Q: What does GGA-PBEsol give for YSc$_{2}$InN$_{4}$ (Cmmm) (under biaxial strain of +0.5% in the (001) plane) (remark: without LO-TO splitting)?
A: The highest zone-center phonon is 618 cm-1.

Task: estimate the rVV10 result for SrO$_{4}$Cl$_{2}$ (Ccce) (remark: without LO-TO splitting).
Answer: highest zone-center phonon 780 cm-1

Q: What does PET-OMAD-S (machine-learned potential) give for TaPd (P4/nmm) (remark: without LO-TO splitting)?
A: The highest zone-center phonon is 194 cm-1.

Q: What does PET-OMat-S (machine-learned potential) give for Lu$_{2}$NiZnSi$_{2}$ (Pmm2) (remark: without LO-TO splitting)?
A: The highest zone-center phonon is 369 cm-1.

Q: What does r²SCAN+D3(BJ) give for GeBiTe$_{2}$Se (C2) (remark: without LO-TO splitting)?
A: The highest zone-center phonon is 300 cm-1.

Q: What does rev-vdW-DF2 give for LiScNiSi (F$\bar{4}$3m) (remark: without LO-TO splitting)?
A: The highest zone-center phonon is 450 cm-1.

Task: estimate the PET-MAD-S 1.6 (machine-learned potential) result for Sc$_{4}$YAl$_{3}$N$_{8}$ (R3m) (remark: without LO-TO splitting).
Answer: highest zone-center phonon 745 cm-1

Task: estimate the GGA-PBEsol result for LiSrSb (P4/nmm) (remark: without LO-TO splitting).
Answer: highest zone-center phonon 360 cm-1

Task: estimate the r2SCAN meta-GGA result for Nb$_{2}$As (I4/mmm) (remark: without LO-TO splitting).
Answer: highest zone-center phonon 297 cm-1

Q: What does GGA-PBEsol give for Ca$_{2}$RuZn$_{6}$ (P$\bar{3}$m1) (remark: without LO-TO splitting)?
A: The highest zone-center phonon is 228 cm-1.

Task: estimate the GGA-PBEsol result for ordered BaSe$_{0.25}$Te$_{0.75}$ (Pmmm) (under biaxial strain of -2.4% in the (001) plane) (remark: without LO-TO splitting).
Answer: highest zone-center phonon 130 cm-1

Task: estimate the GGA-PBEsol result for CsNaOsO$_{4}$ (I$\bar{4}$) (with the lattice vectors of RbNaOsO$_{4}$) (remark: without LO-TO splitting).
Answer: highest zone-center phonon 893 cm-1

Task: estimate the MACE-MPA-0 (machine-learned potential) result for CoMnCr$_{4}$Se$_{8}$ (F$\bar{4}$3m) (remark: not the ground state; without LO-TO splitting).
Answer: highest zone-center phonon 258 cm-1

Q: What does PET-OMat-S (machine-learned potential) give for In$_{3}$AlAs$_{2}$Sb$_{2}$ (P3m1) (remark: without LO-TO splitting)?
A: The highest zone-center phonon is 321 cm-1.

Task: estimate the vdW-DF2 result for Ag$_{2}$Bi$_{2}$O$_{2}$SSe (P4mm) (remark: without LO-TO splitting).
Answer: highest zone-center phonon 378 cm-1

Q: What does PET-OMat-S (machine-learned potential) give for MgYSn2 (I4/mmm) (remark: without LO-TO splitting)?
A: The highest zone-center phonon is 217 cm-1.